crystal, theory, remark, result
amorphous Hf89Zr11 oxide, r²SCAN, a learned potential made the glass, static dielectric constant 19.4
amorphous Sb26S37Se37, r2SCAN+rVV10, a learned potential made the glass, density 4.225 g/cm³; Young's modulus 17.4 GPa; mean bond length 2.475 Å; formation energy -0.0662 eV/atom
glassy Ge₀.₁₃As₀.₂₇Te₀.₀₈Se₀.₅₂, r2SCAN+rVV10, a learned potential made the glass, density 4.410 g/cm³; Young's modulus 16.0 GPa; mean coordination 2.54; mean bond length 2.441 Å; formation energy -0.0813 eV/atom
glassy As₀.₂₄Sb₀.₁₆Te₀.₃₆Se₀.₂₄, r²SCAN, a learned potential made the glass, static dielectric constant 27.8
amorphous B60Si40 oxynitride with 15% N, r2SCAN with HSE06's shift, a learned potential made the glass, calculated Tauc gap 6.56 eV; refractive index at 633 nm 1.534
melt-quenched amorphous Co₀.₆₈Si₀.₁₆P₀.₁₆, r²SCAN, a learned potential made the glass, density 7.524 g/cm³; mean coordination 11.5; mean bond length 2.467 Å; formation energy -0.199 eV/atom
glassy Sn₀.₀₆Ge₀.₂₁Se₀.₂₈S₀.₄₅, r²SCAN, a learned potential made the glass, static dielectric constant 7.20
glassy Si₀.₆₃B₀.₁₉P₀.₁La₀.₀₈O₁.₉₁₅, r2SCAN with HSE06's shift, a learned potential made the glass, refractive index at 633 nm 1.513
glassy Ti₀.₅₇Hf₀.₂₆Ta₀.₁₇O₂.₀₈₅, r2SCAN+rVV10, a learned potential made the glass, density 6.295 g/cm³; Young's modulus 120 GPa; mean coordination of the cations 5.95; mean bond length 1.998 Å; formation energy -3.34 eV/atom
amorphous Al62P25Na13 oxide, r²SCAN, a learned potential made the glass, static dielectric constant 6.66
glassy La₀.₄₉Zr₀.₂₄Sr₀.₂₁Hf₀.₀₆O₁.₅₄₅, r²SCAN, a learned potential made the glass, static dielectric constant 21.5
amorphous Zr55Ta21Al17Lu7 oxide, r2SCAN+rVV10, a learned potential made the glass, density 6.092 g/cm³; Young's modulus 126 GPa; mean coordination of the cations 6.07; mean bond length 2.068 Å; formation energy -3.45 eV/atom
amorphous Sn61Hf27Zr12 oxide, r2SCAN+rVV10, a learned potential made the glass, density 7.071 g/cm³; Young's modulus 125 GPa; mean coordination of the cations 6.03; mean bond length 2.087 Å; formation energy -2.48 eV/atom
glassy Ge₀.₁₅S₀.₈₅, r²SCAN, a learned potential made the glass, static dielectric constant 5.17
glassy La₀.₅₁Zr₀.₄₂Ge₀.₀₇O₁.₇₄₅, r²SCAN, a learned potential made the glass, static dielectric constant 22.3
glassy In₀.₇₇Ga₀.₂₃Ox, r²SCAN, a learned potential made the glass, static dielectric constant 16.1
glassy Ge₀.₀₆Sb₀.₀₆Te₀.₈₈, r2SCAN+rVV10, a learned potential made the glass, density 5.736 g/cm³; Young's modulus 19.9 GPa; mean coordination 2.43; mean bond length 2.825 Å; formation energy 0.0951 eV/atom
glassy Nb₀.₆₂Ti₀.₂Si₀.₀₇Te₀.₁₁O₂.₃₁, r2SCAN with HSE06's shift, a learned potential made the glass, calculated Tauc gap 3.98 eV; refractive index at 633 nm 2.162
amorphous Ta55Zr22Al15Si8 oxide, r2SCAN+rVV10, a learned potential made the glass, density 6.313 g/cm³; Young's modulus 97.2 GPa; mean coordination of the cations 5.48; mean bond length 1.968 Å; formation energy -3.17 eV/atom
glassy Zn₀.₆₂Si₀.₂₄W₀.₁₄O₁.₅₂, r2SCAN+rVV10, a learned potential made the glass, density 4.924 g/cm³; Young's modulus 68.5 GPa; mean coordination of the cations 4.26; mean bond length 1.874 Å; formation energy -2.11 eV/atom
glassy As₀.₀₈Se₀.₉₂, r2SCAN with HSE06's shift, "a learned potential made the glass; this method failed a lab check: Tauc gap, between like materials", calculated Tauc gap 1.48 eV
glassy Al₀.₇₂Sr₀.₁₇Zn₀.₁₁O₁.₃₆, r2SCAN with HSE06's shift, a learned potential made the glass, calculated Tauc gap 4.66 eV; refractive index at 633 nm 1.696
amorphous Sb25Ge5Te70, r²SCAN, a learned potential made the glass, static dielectric constant 51.4
amorphous Ta51Si34Hf15 oxide, r2SCAN+rVV10, a learned potential made the glass, density 5.905 g/cm³; Young's modulus 76.0 GPa; mean coordination of the cations 4.94; mean bond length 1.869 Å; formation energy -3.07 eV/atom